First-principles data

GFN1-xTB (tight binding) run on Ge3Si2C (Cm, #8) finished: density of states within about 0.4 eV of the Fermi energy = 0.071 states/eV per atom
GGA-PBEsol run on Ni2B (I4/mcm, #140), Ni-site Zn, substituted fraction x = 1/16 finished: density of states within about 0.4 eV of the Fermi energy = 0.583 states/eV per atom
GGA-PBEsol run on ordered W0.25Mo0.75N (P-3m1, #164), neutral Mo on the W site, 32-site supercell finished: density of states within about 0.4 eV of the Fermi energy = 0.417 states/eV per atom
GGA-PBE run on Al2Zr5C3 (C2/m, #12), neutral vacant C site (site 1 of 2), 30-site supercell finished: density of states within about 0.4 eV of the Fermi energy = 0.428 states/eV per atom
GGA-PBEsol run on PbZnPdRu (P4mm, #99), neutral Zn on the Pb site, 32-site supercell finished: density of states within about 0.4 eV of the Fermi energy = 0.501 states/eV per atom
rev-vdW-DF2 run on C15 Ir2Y (Fd-3m, #227) (remark: doubtful: the average over energy may be far from the value at the Fermi level itself, and can even change the other way) finished: density of states within about 0.4 eV of the Fermi energy = 0.756 states/eV per atom
WC run on MoW3GeSi7 (Pm, #6), Si-site Al (site 6 of 7), 14.3% Al-doped finished: density of states within about 0.4 eV of the Fermi energy = 0.250 states/eV per atom
GGA-PBE run on Ca2N (R-3m, #166) finished: density of states within about 0.4 eV of the Fermi energy = 0.314 states/eV per atom